Calculated properties

DFT (PBE) gives MgCd4O5 (P63mc) (remark: doubtful: the gap is so narrow that the bands may be crossed or inverted) a calculated minimum vertical band gap of 0.079 eV. HSE06@PBE predicts that orthorhombic Pb4HfZrSn2O12 (Amm2, orthorhombic) has a calculated minimum vertical band gap of 3.558 eV. HSEsol predicts that rhombohedral ScCu3Se3 (R-3, rhombohedral) (P = 15 GPa) has a calculated minimum vertical band gap of 1.752 eV. HSE06@PBE gives trigonal SrGeTeS6 (P312, trigonal) a calculated minimum vertical band gap of 1.108 eV.